First-principles data

At the scalar-relativistic LDA level, the Se–Ir pair (neutral atoms, isolated) (lowest electronic state found, relative to the separated-atom limit) (remark: not checked against measurements) shows an interatomic potential energy U(r) at r = 0.8 Å of 534.0 eV, an interatomic potential energy U(r) at r = 0.9 Å of 326.8 eV and an interatomic potential energy U(r) at r = 1 Å of 201.8 eV.
According to PBEsol, polar orthorhombic (Pca21) ZrO2 with Y on 6.25% of the cation sites and compensating vacancies on 1.56% of the O sites (stress-free, one quasi-random Zr30Y2O63 cell, single domain, axis 1 the long one and 3 along the polarization as counted from fluorite) (remark: not checked against measurements) has an elastic stiffness C11 of 347 GPa, an elastic stiffness C22 of 363 GPa, an elastic stiffness C33 of 358 GPa, an elastic stiffness C23 of 124 GPa, an elastic stiffness C13 of 113 GPa and an elastic stiffness C12 of 143 GPa.
At the HISS level, substitutional Re on the Ga site in alpha-gallium(III) nitride (spin magnetic moments of 0 and 1 μB in charge states +4 and +3, respectively) (remark: an unsure charge correction; such values missed their lab check) shows a vertical emission energy for recombination of a conduction band electron with the defect in charge state +4 of 2.97 eV and an E_opt (vertical), hole photoionization to the valence band from charge +4 of 1.09 eV.
According to r²SCAN+rVV10, HF adsorbed on the hydroxylated bixbyite Y2O3 (111) surface (3.1 bridging OH nm⁻²) (non-dissociative adsorption, θ = 0.52 nm⁻²) (remark: at best metastable, as a reacted form is lower in r2SCAN+rVV10; a bond of the surface opens) has a shortest donor-H-to-acceptor distance in F-H···O hydrogen bonds from the adsorbate of 1.44 Å and a largest change in F-H bond length on adsorption of 0.087 Å.
At the r2SCAN level, a single Rh self-diffusion hop by the vacancy mechanism in orthorhombic Rh2Si (Pnma, no. 62) (diffusion step of 2.77 Å between Rh sites, from 4c (closest atom Si, 2.47 Å away) to 4c (closest atom Si, 2.39 Å away), displacement 0.32, -0.5, 0.13 in lattice coordinates) (remark: not checked against measurements) shows an energy barrier Eb of 0.89 eV and an energy barrier for the reverse jump of 0.93 eV.
At the HSE06 level, P21/c HfO2 co-doped with 12.5% Gd and 6.25% Si on the cation sublattice, charge-compensated by vacancies on 3.12% of O sites (0 GPa, Hf26Gd4Si2O62 quasirandom supercell, single configuration) (remark: not checked against measurements) shows a shortest lattice parameter of the pseudocubic cell of 5.188 Å, an intermediate pseudocubic lattice parameter of 5.236 Å and a longest pseudocubic lattice parameter of 5.365 Å.
According to RPBE on r²SCAN geometries, Re substituted at the Ta position in non-crystalline Ta36Si14N50 (averaged over sites) (remark: not checked against measurements; a learned potential made the glass; the electronic state varies in some hops; only 1 site gave a value; sites were chosen for an easy hop of the host's atom) has an activation barrier for a jump into an adjacent vacant Ta site of 1.70 eV and a difference in vacancy-mediated diffusion activation energy from Ta self-diffusion, taken as barrier difference less vacancy binding energy of 1.75 eV.
At the optB86b-vdW on r²SCAN geometries level, substitutional Cu on the N site in tetragonal Ta4N5 (I4/m, no. 87) (most stable of the symmetry-inequivalent sites) (remark: not checked against measurements) shows a heat of solution of copper (references: bulk Cu, N2) of 3.75 eV.